crystal, space group, case, theory, Bader charge of Te (ground state) [e]
CuAu-I ordered In0.5Ga0.5As, P-4m2, "vacancy–Te complex (Vac_As–Te_As), In and Ga in alternate (001) planes (the real alloy is mostly random), charge 0, atom: Te with 2 Ga at 2.70 Å and 2 In at 2.81 to 3.43 Å, part of the defect", DFT (r2SCAN), -0.51